gaseous Nb((CH3)3CN)(N(CH3)2)2(HCOO) by ωB97X-D3(BJ) -> μ 0.85 D
isolated system of one neutral gallium atom and one neutral yttrium atom, lowest-lying state found, taken as positive with the positive pole at Y by scalar-relativistic r2SCAN -> dipole moment at a separation of 0.7 Å 3.77 D, dipole moment at a separation of 0.8 Å 4.09 D, dipole moment at a separation of 0.9 Å 4.39 D, dipole moment at a separation of 1 Å 6.41 D, dipole moment at a separation of 1.1 Å 6.51 D, dipole moment at a separation of 1.2 Å 6.56 D
gaseous Be(OH)2, name: dihydroxoberyllium by ωB97M-V without VV10//ωB97X-D3(BJ) -> dipole moment μ 1.61 D
gaseous ZnCl(NHMe) by PBE0-D3(BJ) -> μ 2.35 D, HOMO level -6.60 eV, calculated E_gap (HOMO-LUMO) 5.64 eV, zero point energy 143.7 kJ/mol, molar entropy under standard conditions of pressure, 298 K 339 J/(mol K), calculated harmonic wavenumber of the strongest IR absorption band 2994 cm-1
gaseous LuOCl, name: chlorooxolutetium by ωB97M-V without VV10//ωB97X-D3(BJ) -> dipole moment μ 7.50 D
gaseous C5H10Si (SMILES C#C[Si](C)(C)C), from the crystal with space group P21, 6 formula units per primitive cell by rev-vdW-DF2 -> μ 0.46 D, smallest harmonic vibrational wavenumber ν̃_min 114 cm-1, Si-C bond length (avg.) 1.868 Å
gaseous Ti(iPr)4 by PBE0-D3(BJ) -> μ 0.00 D, HOMO level -6.48 eV, calculated E_gap (HOMO-LUMO) 5.45 eV, zero point energy 962.8 kJ/mol, molar entropy under standard conditions of pressure, 298 K 627 J/(mol K), calculated harmonic wavenumber of the strongest IR absorption band 3002 cm-1
gaseous [Ga(NEt2)]2 by PBE0-D3(BJ) -> μ 0.01 D, HOMO level -4.81 eV, calculated E_gap (HOMO-LUMO) 3.67 eV, zero point energy 726.7 kJ/mol, molar entropy under standard conditions of pressure, 298 K 561 J/(mol K), calculated harmonic wavenumber of the strongest IR absorption band 2959 cm-1
gaseous [BCl2(OEt)]2 by PBE0-D3(BJ) -> μ 0.01 D, HOMO level -8.47 eV, calculated E_gap (HOMO-LUMO) 8.21 eV, zero point energy 417.2 kJ/mol, molar entropy under standard conditions of pressure, 298 K 504 J/(mol K), calculated harmonic wavenumber of the strongest IR absorption band 897 cm-1
isolated system of one neutral carbon atom and one neutral sulfur atom, lowest-lying state found, taken as positive with the positive pole at S by scalar-relativistic r2SCAN -> dipole moment at a separation of 0.8 Å 3.85 D, dipole moment at a separation of 0.9 Å 4.04 D, dipole moment at a separation of 1 Å 3.90 D, dipole moment at a separation of 1.1 Å 3.66 D, dipole moment at a separation of 1.2 Å 3.35 D, dipole moment at a separation of 1.3 Å 2.97 D
gaseous Pt(CH2)(CH3)(cod), cod: 1,5-cyclooctadiene by ωB97X-D3(BJ) -> μ 3.78 D
gaseous OsI4, name: osmium tetraiodide by ωB97M-V without VV10//ωB97X-D3(BJ) -> dipole moment μ 0.00 D
gaseous ZrCl3(NHMe) by PBE0-D3(BJ) -> μ 3.28 D, HOMO level -7.83 eV, calculated E_gap (HOMO-LUMO) 5.73 eV, zero point energy 149.7 kJ/mol, molar entropy under standard conditions of pressure, 298 K 422 J/(mol K), calculated harmonic wavenumber of the strongest IR absorption band 419 cm-1
gaseous Y(NEt2)3 by PBE0-D3(BJ) -> μ 3.32 D, HOMO level -5.07 eV, calculated E_gap (HOMO-LUMO) 4.34 eV, zero point energy 1079.8 kJ/mol, molar entropy under standard conditions of pressure, 298 K 665 J/(mol K), calculated harmonic wavenumber of the strongest IR absorption band 2920 cm-1
gaseous [Sr(OEt)2]2 by PBE0-D3(BJ) -> μ 9.50 D, HOMO level -5.50 eV, calculated E_gap (HOMO-LUMO) 4.17 eV, zero point energy 724.2 kJ/mol, molar entropy under standard conditions of pressure, 298 K 704 J/(mol K), calculated harmonic wavenumber of the strongest IR absorption band 1174 cm-1
gaseous OsF4, name: osmium tetrafluoride by ωB97M-V without VV10//ωB97X-D3(BJ) (remark: a ground state's spin is unsure) -> dipole moment μ 0.00 D
isolated system of one neutral carbon atom and one neutral phosphorus atom, lowest-lying state found, taken as positive with the positive pole at P by scalar-relativistic r2SCAN -> dipole moment at a separation of 0.3 Å -2.39 D, dipole moment at a separation of 0.35 Å -2.31 D, dipole moment at a separation of 0.4 Å -2.26 D, dipole moment at a separation of 0.45 Å -2.17 D, dipole moment at a separation of 0.5 Å -2.03 D, dipole moment at a separation of 0.6 Å -1.71 D
gaseous GeF4 by PBE0-D3(BJ) -> μ 0.00 D, HOMO level -12.75 eV, calculated E_gap (HOMO-LUMO) 10.66 eV, zero point energy 25.7 kJ/mol, molar entropy under standard conditions of pressure, 298 K 303 J/(mol K), calculated harmonic wavenumber of the strongest IR absorption band 795 cm-1
gaseous 1,4-C6H4(NH2)2, name: 1,4-diaminobenzene by ωB97M-V without VV10//ωB97X-D3(BJ) -> dipole moment μ 0.00 D, static isotropic electronic polarizability α_iso 13.7 Å3
gaseous SbMe2Et by PBE0-D3(BJ) -> μ 0.76 D, HOMO level -6.34 eV, calculated E_gap (HOMO-LUMO) 6.16 eV, zero point energy 360.6 kJ/mol, molar entropy under standard conditions of pressure, 298 K 398 J/(mol K), calculated harmonic wavenumber of the strongest IR absorption band 3055 cm-1
gaseous TeCl(SH) by PBE0-D3(BJ) -> μ 1.91 D, HOMO level -6.68 eV, calculated E_gap (HOMO-LUMO) 4.28 eV, zero point energy 28.1 kJ/mol, molar entropy under standard conditions of pressure, 298 K 321 J/(mol K), calculated harmonic wavenumber of the strongest IR absorption band 360 cm-1
gaseous [YPh3]2 by PBE0-D3(BJ) -> μ 1.50 D, HOMO level -6.31 eV, calculated E_gap (HOMO-LUMO) 4.32 eV, zero point energy 1414.1 kJ/mol, molar entropy under standard conditions of pressure, 298 K 936 J/(mol K), calculated harmonic wavenumber of the strongest IR absorption band 717 cm-1
gaseous WH3Cp by ωB97X-D3(BJ) (remark: a ground state's spin is unsure) -> μ 4.06 D
gaseous Al(CH3)2F by ωB97X-D3(BJ) -> μ 1.97 D
gaseous W(OH)Cl5 by ωB97X-D3(BJ) -> μ 2.19 D
gaseous Si(nBu)Cl3 by PBE0-D3(BJ) -> μ 2.35 D, HOMO level -8.79 eV, calculated E_gap (HOMO-LUMO) 8.43 eV, zero point energy 337.2 kJ/mol, molar entropy under standard conditions of pressure, 298 K 440 J/(mol K), calculated harmonic wavenumber of the strongest IR absorption band 599 cm-1
gaseous Sb(OSiMe3)3 by PBE0-D3(BJ) -> μ 1.15 D, HOMO level -7.52 eV, calculated E_gap (HOMO-LUMO) 6.93 eV, zero point energy 907.7 kJ/mol, molar entropy under standard conditions of pressure, 298 K 765 J/(mol K), calculated harmonic wavenumber of the strongest IR absorption band 920 cm-1
gaseous Li(acac), acac: acetylacetonato by PBE0-D3(BJ) -> μ 1.26 D, HOMO level -6.15 eV, calculated E_gap (HOMO-LUMO) 5.49 eV, zero point energy 298.6 kJ/mol, molar entropy under standard conditions of pressure, 298 K 370 J/(mol K), calculated harmonic wavenumber of the strongest IR absorption band 1523 cm-1
gaseous Ir(NH2NH)(CO)4 by ωB97X-D3(BJ) (remark: a species has a lower, rearranged form) -> μ 1.07 D
gaseous Ge(OH)2, name: dihydroxogermanium by ωB97M-V without VV10//ωB97X-D3(BJ) -> dipole moment μ 2.03 D
gaseous Al(N(CH3)2)Cl2 by PBE0-D3(BJ) -> molecular dipole moment 2.26 D, HOMO energy -6.86 eV, calculated ΔE_HOMO-LUMO 6.00 eV, zero-point vibration energy 225.8 kJ/mol, molar entropy in the standard state at 298 K 379 J/(mol K)
gaseous SnH2(NCMe), name: (acetonitrile)dihydridotin by ωB97M-V without VV10//ωB97X-D3(BJ) -> dipole moment μ 7.08 D